Simulation summary

Bi2Al4O9(100) on MgAl2O4(110) by r²SCAN+rVV10 → work of separation 1.31 J/m², shortest distance across 1.82 Å, interface dipole -1.28 eV
Fm-3m Pd(100) on Fm-3m ScSe(100) by r²SCAN+rVV10 → work of separation 3.09 J/m², shortest distance across 2.71 Å, contact potential 2.20 eV
Fd-3m CoAl2O4(111) on P63/mmc WSe2(0001) by r²SCAN+rVV10 → work of separation 0.292 J/m², shortest distance across 2.70 Å, interface dipole 0.483 eV
Ni2HfSb (nickel hafnium antimonide) (P6_3/mmc, #194) by DFT (PBEsol) → bulk modulus 169 GPa
Im-3m Li(110) on I4/mcm Ta5Ge3(110), fit 4 by r²SCAN+rVV10 → work of separation 2.31 J/m², shortest distance across 2.43 Å, contact potential -1.58 eV
RbBr(100)/MoO3(100) by r²SCAN+rVV10 with HSE06 band edges → valence offset (film less substrate) 2.61 eV, conduction offset (film less substrate) 4.76 eV
HoN(100) contacted by HfIr3(100) by r²SCAN+rVV10 with HSE06 band edges (remark: this method failed a lab check: a barrier's change between two metals on one substrate; 4f levels left out) → electron barrier 0.311 eV, hole barrier 0.519 eV
Ni3S2(10-11) on SrTiN2(001) by r²SCAN+rVV10 (remark: this method failed a lab check: work of separation) → work of separation 1.58 J/m²